## V4C3 [Cmmm, No. 65], Va_V× center (4-fold site), 28-atom cell, C-rich
r2SCAN results
formation energy: 2.70 eV

## ZrSi2C3 [Pmm2], neutral C vacancy (site 4 of 4), 48-atom cell, from the pure elements
MACE-MPA-0 (machine-learned potential) results
formation energy: 1.89 eV

## Ti6V7 [R-3m], neutral Ti vacancy (15-fold site), 52-atom cell, V-rich
PET-MAD-S 1.6 (machine-learned potential) results
formation energy: 3.12 eV

## Rh4Cu5 [I4/mmm], neutral Cu-on-Rh antisite, 27-atom cell, Rh-rich
MS1 results
remark: doubtful: it includes the strain energy of another functional's geometry
formation energy: -0.20 eV

## Ti2Ir3Rh3 [P-6m2], neutral Ti vacancy (site 1 of 2), 24-atom cell, from the pure elements
r2SCAN results
formation energy: 4.64 eV

## Cd6HgS5Se2 [R3m, No. 160], Vac_S× center (site 3 of 5), 42-atom cell, from the pure elements
LDA results
remark: doubtful: it includes the strain energy of another functional's geometry
formation energy: 3.23 eV

## Hf3Nb4C2N5 [Cm, No. 8], Vac_Hf× center (site 2 of 3), 42-atom cell, from the pure elements
HSE06 results
remark: doubtful: it includes the strain energy of another functional's geometry
formation energy: 3.32 eV

## CoNi5S8 [I-4m2, No. 119], Vac_Ni× center (4-fold site), 28-atom cell, from the pure elements
r²SCAN+rVV10 results
formation energy: 1.70 eV

## MgScZr [P4/nmm], neutral Sc-on-Zr antisite, 24-atom cell, from the pure elements
PBEsol results
formation energy: 0.01 eV

## Ba2MgAg3Zn4 [P-4m2, No. 115], Ag_i× center, 30-atom cell, from the pure elements
r2SCAN results
formation energy: 0.49 eV

## RbNaTa2O6 [P4/mmm, No. 123], H_i× center, 30-atom cell, from the pure elements
SCAN results
remark: doubtful: it includes the strain energy of another functional's geometry
formation energy: 1.02 eV

## Sr2Rh3PdGe4 [P-4m2], neutral Ge vacancy (site 1 of 3), 30-atom cell, from the pure elements
PET-OMAD-S (machine-learned potential) results
formation energy: 1.80 eV

## NaYP2S6 [P-1, No. 2], Vac_S× center (site 1 of 6), 40-atom cell, from the pure elements
PBEsol results
formation energy: 1.39 eV

## IrPt2Zn [Cmmm, No. 65], Zn_Pt× center, 32-atom cell, from the pure elements
PET-OMAD-S (machine-learned potential) results
formation energy: -0.01 eV

## Y2TaPd9 [P4/mmm, No. 123], Y_Pd× center (site 4 of 4), 24-atom cell, from the pure elements
PBEsol results
formation energy: 2.10 eV

## Hf3TiS2Se6 [C2/m, No. 12], Se_S× center, 36-atom cell, from the pure elements
LDA results
remark: doubtful: it includes the strain energy of another functional's geometry
formation energy: 0.58 eV

## Mg3Y3PtCuZn [P3, No. 143], Mg_i× center, 27-atom cell, from the pure elements
PBEsol results
formation energy: 2.05 eV

## Ta4Nb4CN3 [P3m1, No. 156], C_N× center (site 3 of 3), 48-atom cell, from the pure elements
SevenNet-l3i5 (machine-learned potential) results
formation energy: 0.81 eV

## PtNiCuAl3 [P3m1, No. 156], Vac_Pt× center, 36-atom cell, from the pure elements
r²SCAN+SOC results
formation energy: 2.38 eV

## Al7P4As3 [Cm], neutral Al vacancy (site 4 of 7), 42-atom cell, from the pure elements
r²SCAN+D3(BJ)-ATM results
remark: doubtful: it includes the strain energy of another functional's geometry
formation energy: 5.51 eV

## Ba2CaPd3Bi4 [P-4m2, No. 115], Vac_Pd× center (5-fold site), 30-atom cell, from the pure elements
r²SCAN+SOC results
remark: doubtful: it includes the strain energy of another functional's geometry
formation energy: 0.72 eV

## AgCd2AlSe4 [I-42m, No. 121], Vac_Al× center, 32-atom cell, from the pure elements
r2SCAN results
formation energy: 5.28 eV

## NaSc2BiO6 [R3, No. 146], Vac_O× center (4-fold site), 40-atom cell, from the pure elements
optPBE-vdW results
remark: doubtful: it includes the strain energy of another functional's geometry
formation energy: 2.44 eV

## Mg5In2Ga [C2/m, No. 12], Mg_i× center, 32-atom cell, from the pure elements
PET-MAD-S 1.6 (machine-learned potential) results
formation energy: 0.95 eV

## TiCu3O4 [P2/m, No. 10], Vac_Cu× center (site 3 of 3), 32-atom cell, from the pure elements
r²SCAN+D3(BJ) results
remark: doubtful: it includes the strain energy of another functional's geometry
formation energy: 1.12 eV

## Ga6Al2N7P [P3m1, No. 156], Vac_Ga× center (site 4 of 6), 48-atom cell, from the pure elements
PBEsol results
remark: doubtful: a reported test of magnetic order or of stability may not show what is said of it
formation energy: 4.37 eV

## Cu2Te (copper(I) telluride) [C2/m, No. 12], Te_i× center, 24-atom cell, Cu-rich
HSE06+D3(BJ) results
remark: doubtful: it includes the strain energy of another functional's geometry
formation energy: 1.54 eV

## KNiRhCl6 [P312, No. 149], Cl_i× center, 27-atom cell, from the pure elements
PBEsol results
formation energy: 0.78 eV

## Sn5GeSe6 [C2/m], neutral Sn-on-Se antisite (site 2 of 2), 36-atom cell, from the pure elements
PET-OMat-S (machine-learned potential) results
formation energy: 1.53 eV

## Ba2CuF6 [Cmce, No. 64], Vac_F× center (12-fold site), 36-atom cell, from the pure elements
r2SCAN results
formation energy: 4.26 eV

## BaAl4Se7 [Pc, No. 7], Vac_Se× center (site 4 of 7), 24-atom cell, from the pure elements
vdW-DF2 results
remark: doubtful: it includes the strain energy of another functional's geometry
formation energy: 2.55 eV

## Ti3MnRh2 [P4/mmm], neutral Ti-on-Mn antisite, 24-atom cell, from the pure elements
LDA results
remark: doubtful: it includes the strain energy of another functional's geometry
formation energy: 0.74 eV